First-principles data

1. YWN3 (R3c), -1% uniaxial strain along [11-20]: r²SCAN average volume per atom 12.2 Å^3/atom
2. beryllium mercury zinc selenide BeHg2Zn2Se5 (I-4m2, no. 119), under uniaxial strain of +1.2% in the [100] direction: GGA-PBEsol (remark: without LO-TO splitting) highest Γ-point phonon frequency 463 cm-1